DFT results

K2Tl3I5 [C2/m] / HSE06 / calculated least direct gap: 3.30 eV
triclinic Pb$_{2}$FeOsO$_{6}$ [P$\bar{1}$] / r2SCAN+U / calculated least direct gap: 0.87 eV
cubic Rb$_{2}$MnCl$_{6}$ [Fm$\bar{3}$m] / HSE06 / calculated least direct gap: 2.16 eV
monoclinic OsSbTe [P2$_{1}$/c] / HSE06 / calculated least direct gap: 1.80 eV
cubic Na$_{3}$VSe$_{4}$ [I$\bar{4}$3m] / HSE06 / calculated least direct gap: 1.44 eV
Tl2Be3S4 [Ibam] / HSE06 / calculated least direct gap: 1.87 eV
cubic double perovskite Sr$_{2}$ScTaO$_{6}$ / PBE / calculated least direct gap: 3.19 eV
tetragonal CsK$_{3}$Pd$_{2}$H$_{4}$ [P4/mmm] / HSE06 / calculated least direct gap: 1.44 eV